Calculated properties

| Compound | Space group | Case | Method | Remark | out-of-plane strain ε_⊥ for the (0001) orientation [%] |
|---|---|---|---|---|---|
| ZrNiAl | #189 | -3% biaxial strain in the (0001) plane | DFT-PBEsol | - | 5.711 |
| epsilon-InSe | - | -1.5% biaxial strain in the (0001) plane | PBE+D3(BJ) | - | 1.103 |
| wurtzite ZnSe | P63mc | -0.75% biaxial strain in the (0001) plane | DFT-PBEsol | - | 0.466 |
| CdS | #156 | -3% biaxial strain in the (0001) plane | DFT-r2SCAN | - | 2.797 |
| 1T-TaSe2 | P-3m1 | -2% biaxial strain in the (0001) plane | PBE+D3(BJ) | - | 1.121 |
| Nb6CN2 | #164 | -2% biaxial strain in the (0001) plane | DFT-r2SCAN | - | 1.795 |
| Ta3AlC2 | P63/mmc | +1% biaxial strain in the (0001) plane | DFT-PBE | - | -0.709 |
| HfV2C2Si | #156 | -3.6% biaxial strain in the (0001) plane | DFT-PBE | - | 3.546 |
| Ti3C2 | #160 | +2% biaxial strain in the (0001) plane | DFT-PBE | - | -1.016 |
| YMn3Nb3Ge6 | P6mm | -0.8% biaxial strain in the (0001) plane | DFT-PBEsol | - | 0.441 |
| EuGe2 | #191 | +3% biaxial strain in the (0001) plane | DFT (LDA) | - | -1.642 |
| Zr12MnCoTe4 | #189 | +2% biaxial strain in the (0001) plane | DFT (LDA) | - | -1.581 |
| SrCu2As2 | #164 | -1.2% biaxial strain in the (0001) plane | DFT-r2SCAN | - | 1.241 |
| ZrTa2C3 | #164 | +2.4% biaxial strain in the (0001) plane | DFT-r2SCAN | - | -1.496 |
| ZrTiS2Se2 | #156 | -2% biaxial strain in the (0001) plane | PBE+D3(BJ) | - | 1.385 |
| CdZn4S4Se | #160 | +1.5% biaxial strain in the (0001) plane | DFT-PBEsol | - | -1.002 |
| C3Si2 | #160 | +1.5% biaxial strain in the (0001) plane | DFT-PBEsol | - | -0.330 |
| CdZn4S5 | R3m | +1.2% biaxial strain in the (0001) plane | DFT-PBEsol | - | -0.801 |
| GaAlN2 | P3m1 | +2.4% biaxial strain in the (0001) plane | DFT-PBE | - | -0.902 |
| CdZnO2 | #156 | +1% biaxial strain in the (0001) plane | DFT-PBE | - | -0.935 |
| TaMo3S4Se4 | #156 | -2% biaxial strain in the (0001) plane | rev-vdW-DF2 | - | 0.870 |
| WMoS2Se2 | P-6m2 | +0.5% biaxial strain in the (0001) plane | PBE+D3(BJ) | - | -0.173 |
| InGaO3 | #161 | +0.8% biaxial strain in the (0001) plane | DFT-PBEsol | - | -0.695 |
| 2H-InAs | - | -1% biaxial strain in the (0001) plane | DFT-PBEsol | - | 0.581 |
| LiTi3S6 | #164 | +3% biaxial strain in the (0001) plane | PBE+D3(BJ) | - | -1.143 |
| α-Ga2O3 | R-3c | -3% biaxial strain in the (0001) plane | DFT-PBEsol | - | 2.417 |
| BiFe2AlO6 | R3 | -4.5% biaxial strain in the (0001) plane | DFT-PBE | - | 6.017 |
| CuSbPCl | #156 | -0.75% biaxial strain in the (0001) plane | PBE+D3(BJ) | doubtful | 0.887 |
| LiNbO3-type MnTiO3 | - | -1.5% biaxial strain in the (0001) plane | DFT-PBEsol | - | 1.511 |
| Mg2SiGeO6 | R3 | +1.5% biaxial strain in the (0001) plane | DFT (LDA) | - | -0.808 |
| Hf5C2N3 | #166 | -1.5% biaxial strain in the (0001) plane | DFT-PBE | - | 0.939 |
| MgZn3O4 | P3m1 | +1% biaxial strain in the (0001) plane | DFT-r2SCAN | - | -1.079 |